At the TASK level, the O interstitial near the SiO2/4H-SiC(11-20) interface (3.5 Å into amorphous SiO2 from interface 1, bonded to 1 O + 1 Si at charge +1 and to 2 Si at charge -2) (remark: one site in one model; shallow levels aren't counted; its depth differs with its charge) shows a trap charge state in equilibrium with E_F at E_v of 4H-SiC of 0.00 e and a stable charge state at the CBM of 4H-SiC of -2 e.